DFT results

β′-TiNi2Al was studied in PBEsol, where its ρ_calc equals 6.454 g/cm3, its average nearest-neighbour interatomic distance equals 2.523 Å, its unit cell dimension a equals 5.827 Å and its average distance from the Ti site to its 8 nearest neighbors equals 2.523 Å. In experiments on it, the density is 6.38 g/cm³ (DO3) and a = 5.865 Å (L2_1).
Within PBEsol, orthorhombic Na2SnO3 (space group Cmcm) is found to have a ρ_calc of 3.966 g/cm3, an average nearest-neighbour interatomic distance of 2.068 Å, a unit cell dimension a of 11.81 Å, a lattice constant b of 6.733 Å, a cell length c of 4.480 Å and an average distance from the Sn site to its 4 nearest neighbors of 2.043 Å.
rhombohedral ordered GeS0.5Se0.5 (space group R-3m) was studied in PBEsol, where its ρ_calc equals 5.256 g/cm3, its average nearest-neighbour interatomic distance equals 2.706 Å, its unit cell dimension a equals 3.856 Å, its cell length c equals 18.86 Å and its average distance from the Ge site to its 6 nearest neighbors equals 2.726 Å.
rhombohedral Cu2TiWO6 (space group R-3) was studied in PBEsol, where its ρ_calc equals 7.290 g/cm3, its average nearest-neighbour interatomic distance equals 1.947 Å, its unit cell dimension a equals 5.092 Å, its cell length c equals 13.84 Å and its average distance from the Ti site to its 6 nearest neighbors equals 1.978 Å.
4H-SiC (initially P63mc, polymorph 2) was studied in PBEsol, where its ρ_calc equals 3.216 g/cm3, its average nearest-neighbour interatomic distance equals 1.886 Å, its unit cell dimension a equals 3.080 Å, its cell length c equals 10.08 Å and its shortest interatomic distance involving Si equals 1.884 Å. Experiment gives SiC (P63mc) a density of 3.2 g/cm³ (4-layer polytype, ceramic, sintered, mixed 4H/6H, powder with 1.69 wt% O) and a = 3.081, c = 10.085 Å (4H).
tetragonal BaAg2Se2 (space group I4/mmm) was studied in PBEsol, where its ρ_calc equals 7.142 g/cm3, its average nearest-neighbour interatomic distance equals 2.861 Å, its unit cell dimension a equals 4.148 Å, its cell length c equals 13.81 Å and its average distance from the Ag site to its 4 nearest neighbors equals 2.732 Å.
trigonal ZrNb2MoN4 (space group P3m1) was studied in r2SCAN, where its ρ_calc equals 8.110 g/cm3, its average nearest-neighbour interatomic distance equals 2.217 Å, its unit cell dimension a equals 2.949 Å, its cell length c equals 11.66 Å and its average distance from the Nb site to its 6 nearest neighbors equals 2.227 Å.
Within PBEsol, tetragonal Cr3GaP (space group P-42_1m) is found to have a ρ_calc of 6.424 g/cm3, an average nearest-neighbour interatomic distance of 2.288 Å, a unit cell dimension a of 5.300 Å, a cell length c of 4.723 Å and an average distance from the Ga site to its 14 nearest neighbors of 2.811 Å.